Task: estimate the G0W0@r²SCAN (with r²SCAN's spin-orbit coupling added) result for Ag2ZnSnTeS3 [Cm].
Answer: calculated least direct gap by G0W0 with spin-orbit coupling 0.97 eV and calculated excess of the least direct gap over the band gap by G0W0 with spin-orbit coupling 0.00 eV

Q: What does G0W0@r²SCAN (with r²SCAN's spin-orbit coupling added) give for YWN$_{3}$ [C2/c]?
A: The calculated least direct gap by G0W0 with spin-orbit coupling is 3.61 eV and the calculated excess of the least direct gap over the band gap by G0W0 with spin-orbit coupling is 0.15 eV.

Task: estimate the G0W0@r²SCAN (with r²SCAN's spin-orbit coupling added) result for Bi$_{6}$TeO$_{12}$ [R$\bar{3}$].
Answer: calculated least direct gap by G0W0 with spin-orbit coupling 3.80 eV and calculated excess of the least direct gap over the band gap by G0W0 with spin-orbit coupling 0.24 eV

Task: estimate the G0W0@r²SCAN (with r²SCAN's spin-orbit coupling added) result for Ag2HgSiTe2Se2 [C2].
Answer: calculated least direct gap by G0W0 with spin-orbit coupling 0.96 eV and calculated excess of the least direct gap over the band gap by G0W0 with spin-orbit coupling 0.00 eV

Q: What does G0W0@r²SCAN (with r²SCAN's spin-orbit coupling added) give for CsZnP [P4/nmm]?
A: The calculated least direct gap by G0W0 with spin-orbit coupling is 0.97 eV and the calculated excess of the least direct gap over the band gap by G0W0 with spin-orbit coupling is 0.00 eV.

Task: estimate the G0W0@r²SCAN (with r²SCAN's spin-orbit coupling added) result for BaAuO$_{2}$ [C2/m].
Answer: calculated least direct gap by G0W0 with spin-orbit coupling 3.14 eV and calculated excess of the least direct gap over the band gap by G0W0 with spin-orbit coupling 0.21 eV

Task: estimate the G0W0@r²SCAN (with r²SCAN's spin-orbit coupling added) result for ordered Sb$_{2}$Te$_{1.5}$S$_{1.5}$ [Pmc2$_{1}$].
Answer: calculated least direct gap by G0W0 with spin-orbit coupling 0.60 eV and calculated excess of the least direct gap over the band gap by G0W0 with spin-orbit coupling 0.11 eV

Q: What does G0W0@r²SCAN (with r²SCAN's spin-orbit coupling added) give for Sc$_{2}$TeO$_{6}$ [P321]?
A: The calculated least direct gap by G0W0 with spin-orbit coupling is 5.87 eV and the calculated excess of the least direct gap over the band gap by G0W0 with spin-orbit coupling is 0.13 eV.

Task: estimate the G0W0@r²SCAN (with r²SCAN's spin-orbit coupling added) result for PdH$_{6}$C$_{4}$O$_{4}$ [P2$_{1}$/m].
Answer: calculated least direct gap by G0W0 with spin-orbit coupling 3.16 eV and calculated excess of the least direct gap over the band gap by G0W0 with spin-orbit coupling 0.00 eV

Task: estimate the G0W0@r²SCAN (with r²SCAN's spin-orbit coupling added) result for chalcopyrite MgSiAs2 [I-42d].
Answer: calculated least direct gap by G0W0 with spin-orbit coupling 2.05 eV and calculated excess of the least direct gap over the band gap by G0W0 with spin-orbit coupling 0.00 eV

Q: What does G0W0@r²SCAN (with r²SCAN's spin-orbit coupling added) give for Na$_{3}$PtIn$_{3}$O$_{8}$ [R$\bar{3}$m]?
A: The calculated least direct gap by G0W0 with spin-orbit coupling is 3.83 eV and the calculated excess of the least direct gap over the band gap by G0W0 with spin-orbit coupling is 0.00 eV.